First-principles data

BaV2F12 in P1, sheet, 1 layer by HSE06+D3(BJ) → electron affinity (EA) 6.62 eV
CdGa4SSb4 in #160, (11-20) slab, 6.4 Å film by r2SCAN meta-GGA → electron affinity (EA) 4.43 eV
Ag2BaGeS4 in #23, (100) slab, 10.0 Å film by optB86b-vdW (remark: doubtful: a label or description may not fit the structure that was computed) → electron affinity (EA) 4.22 eV
lizardite (H4Mg3O9Si2) in #157, nanosheet, 1 layer by HSE12 (remark: doubtful) → electron affinity (EA) 0.56 eV
BeSSe2Zn2 in #44, (100) slab, 5.7 Å film by DFT (PBEsol) → electron affinity (EA) 4.04 eV
MoS7Se3W4 in #8, nanosheet, 2 layers by rVV10 (remark: doubtful) → electron affinity (EA) 4.34 eV
Hf2S8SnZr in #6, nanosheet, 1 layer by r2SCAN+D3(BJ) → electron affinity (EA) 5.58 eV
α-cristobalite SiO2 in P41212, (001) surface, 8.8 Å film by optB88-vdW → electron affinity (EA) 4.16 eV [measured: SiO2 (amorphous): electron affinity = 0.9 eV (298 K)]